Computed values

* K + I system (two neutral atoms in free space), lowest-energy state found, μ > 0 for I(δ+) polarity: scalar-relativistic r2SCAN μ at 2 Å separation -6.15 D, μ at 2.2 Å separation -7.17 D, μ at 2.4 Å separation -8.03 D, μ at 2.6 Å separation -8.89 D
* amorphous SiO2 with 4.1 OH per nm², etch step (*O)3SiF + H2O(g) + H2O(g) → (*O)2SiF(OH) + *OH + H2O(g) (H2O breaking the Si-O back bond, with a second H2O as the proton's relay), at the Si that starts bonded to F at 1.58, O at 1.60, O at 1.61 and O at 1.63 Å, whose 1.61 Å bond breaks, 1.45 nm² cell: transition-state theory on RPBE//r2SCAN+rVV10 (remark: r2SCAN+rVV10 missed its lab check on barriers; a higher saddle may lie on the way; one patch of a glass that a learned potential made; one site of one small amorphous model; other bonds change too; the reference surface relaxed to a lower form; the surface is metastable, as it has a lower form) log10 k (k in s⁻¹, reaction from the adsorbed state, 25 °C) -4.3, log10 k (k in s⁻¹, reaction from the adsorbed state, 250 °C) 1.6, log10 k (k in s⁻¹, reaction from the adsorbed state, 600 °C) 4.6
* 180° polarization domain wall on the (010) plane of orthorhombic Hf0.5Zr0.5O2 (space group No. 29, Pca2_1), with the tetragonal pattern reversed and the polar layers in register, which is locally Pbca, cations ordered in planes that alternate along c, at -2% biaxial strain across the polar axis: HSE06 on r2SCAN+rVV10 geometries (remark: not checked against measurements) computed band-gap energy (of a single domain, on the supercell's k-mesh) 5.64 eV, computed band-gap energy (with the walls, on the supercell's k-mesh) 5.63 eV, ΔEv (relative to single domain) -0.01 eV, conduction band edge relative to a single domain's -0.03 eV
* loss of one H atom from adsorbed CHCOH to the Ru(0001) surface, leaving CCOH* and H*: harmonic transition-state theory on RPBE//rev-vdW-DF2 log₁₀ of the forward rate constant kf (s⁻¹) at 200 °C 6.0, log₁₀ of the forward rate constant kf (s⁻¹) at 300 °C 7.2, log₁₀ of the forward rate constant kf (s⁻¹) at 400 °C 8.2, log10 of the reverse rate constant in s⁻¹ at 300 °C, per site at unit coverages 7.0, log10 of the reactive sticking coefficient at 300 °C 0.0
* tetragonal BaO3Ti, lanthanum substitutional on titanium (La_Ti): r2SCAN with HSE06 band edges + a polaron self-interaction correction (remark: the perfect host is probably unstable at 0 K; this method missed its lab check on levels) 0–0 transition energy for electron capture starting from charge state 0 2.90 eV, Franck-Condon shift dFC for capture of an electron by a center of charge 0 1.09 eV, mean phonon energy ħω for electron capture at q = 0 56 meV, lower bound on the Huang–Rhys factor S for electron capture in charge state 0 19.5, classical electron capture barrier ΔEb (initial charge 0) 0.75 eV, free-to-bound emission linewidth at 300 K (electron capture in charge state 0) 0.65 eV
* a-InGaZnO (In:Ga:Zn = 3:1:2), In atom (neighbours O at 2.11, 2.12, 2.12, 2.19, 2.30 and 2.33 Å; nearest metal Zn at 3.17 Å), no defects, quench #3: DFT (r2SCAN) (remark: not checked against measurements; a learned potential made the glass) initial-state indium 1s core-electron binding energy minus its mean value in the film without defects -0.34 eV
* monoclinic Ga2O3, lithium substitutional on gallium adjacent to a chlorine substitutional on oxygen (Li_Ga–Cl_O), ground-state configuration in each charge state: hybrid DFT (HSE06) (remark: the supercell may bias an open shell's anisotropy; not checked against measurements) thermodynamic transition level ε(+1/0) relative to the valence band maximum at a hydrostatic volumetric strain of -1.5% 1.015 eV, thermodynamic transition level ε(+1/0) relative to the valence band maximum at a hydrostatic volumetric strain of +1.5% 1.071 eV, Fermi level above EV at which the stable charge state changes between +1 and 0, with -2% biaxial strain in the (001) plane 0.933 eV, Fermi level above EV at which the stable charge state changes between +1 and 0, with +2% biaxial strain in the (001) plane 1.075 eV, (+1/0) charge transition level above the VBM at -1% strain under uniaxial stress along [100] 1.005 eV, (+1/0) charge transition level above the VBM at +1% strain under uniaxial stress along [100] 1.081 eV
* a-InGaZnO (In:Ga:Zn = 3:2:1), In atom (neighbours O at 2.11, 2.14, 2.19, 2.20, 2.21 and 2.38 Å; nearest metal Zn at 2.97 Å; 5.03 Å from the defect) at an O vacancy (charge +1; the missing O was bonded to 2 In and 2 Ga; nearest metals In at 2.1 Å, Ga at 2.3 Å, In at 2.3 Å, Ga at 2.4 Å and In at 3.0 Å): HSE06 on r2SCAN geometries (remark: not checked against measurements; a learned potential made the glass; it may ionize in a larger cell; this method's Ga and In couplings were 30 to 70% too small in two measured radicals; the isotropic part lacks core polarization; this form is never the stable one in HSE06) Fermi contact term for ¹¹⁵In 215 MHz, ¹¹⁵In hyperfine coupling tensor principal component (smallest in magnitude) 214 MHz, A_mid(¹¹⁵In) (hyperfine principal value of intermediate magnitude) 214 MHz, principal value of A(¹¹⁵In) with the largest magnitude 218 MHz
* five-coordinate site of α-AlF3(01-12), reaction AlCl2* + F* + SiCl4(g) → AlCl3* + SiFCl3(g) at a top Al atom (originally bonded to 5 F), surface unit cell of 1.92 nm²: HSE06-D3(BJ)//r2SCAN+rVV10 (remark: not checked against measurements; a state may be metastable) ΔE_uptake of the ligand 1.05 eV
* chain-C6 adsorbed on Rh(211), chain-C6: a chain of bare carbon atoms: rev-vdW-DF2 shortest C–Rh bond length between adsorbate and surface 1.94 angstrom, length of the longest C-C bond within the adsorbed species 1.47 angstrom
* amorphous GeS2, reaction Ge-S + HF → Ge-F + H-S of one molecule with one Ge-S bond, at one 2.14 Å bond picked for a low product, with the attacked Ge bonded to 3 S, and the leaving S to 2 Ge at an angle of 100° to the bond, in the product: r2SCAN+rVV10 (remark: a learned potential made the glass; the molecule splits at another bond first; the attacked bond doesn't fully break) distance of the departing sulfur atom from the attacked germanium atom 2.33 angstrom, distance from the molecule-derived F to the attacked Ge site 1.74 angstrom, distance d(F–H) between the molecule's F and the H being transferred 2.73 angstrom, S(leaving)–H(transferred) distance 1.36 angstrom
* gaseous CrBr3, name: chromium tribromide: ωB97M-V//ωB97X-D3(BJ) Cr 3d character of the excess-electron orbital in the relaxed anion 54 %, Br 4p character of the excess-electron orbital in the relaxed anion 42 %, RMS radius of the excess-electron orbital in the relaxed anion 1.8 angstrom
* the gas-phase dissociative electron attachment e⁻ + MoOFCl → MoOCl⁻ + F: ωB97M-V//ωB97X-D3(BJ) (remark: not checked against measurements; a ground state's spin is unsure) thermodynamic threshold energy at 0 K 4.12 eV
* β-N4Si3 (P63/m), nitrogen vacancy adjacent to a silicon-on-nitrogen antisite defect (V_N–Si_N), on N bonded to 3 Si at 1.73 Å on average and N bonded to 3 Si at 1.74 Å on average, magnetization 0 μB per cell at charge +2 and 1 μB per cell at charge +1, not the lowest-energy form at charge +2: DD-r2SCAN (remark: such barriers missed their lab check, and real ones can be far lower) Marcus barrier height for hole trapping at the defect with charge +1 0.16 eV
* gaseous (tert-butylimido)tris(diethylamido)tantalum (Ta(NtBu)(NEt2)3), N atom (bonded to C and Ta), isolated gas-phase molecule: PBEsol ΔSCF on r2SCAN+rVV10 geometries (remark: its lab check passed, but lacked some of these elements) N 1s binding energy (referenced to the vacuum level, calibrated to one measured line) 401.79 eV, N 1s binding energy shift relative to N bonded to 3 H in gas-phase NH3 -3.73 eV
* Si(100)-(2×1), with one OH and one H on each dimer, and every OH on the same side of the row, reaction O-H* + SiMe3(NMe2) → O-SiMe3* + HNMe2 (SiMe3(NMe2) = (dimethylamino)trimethylsilane), 1.18 nm² cell, gas at 10 Pa: transition-state theory on HSE06-D3(BJ)//r2SCAN+rVV10 (remark: r2SCAN+rVV10 missed its lab check on sticking probabilities) log10(net TOF / s⁻¹) at 150 °C, without competing reactions -1.1, log10(net TOF / s⁻¹) at 250 °C, without competing reactions -1.4, log10(net TOF / s⁻¹) at 350 °C, without competing reactions -1.5, log10(net TOF / s⁻¹) at 450 °C, without competing reactions -1.6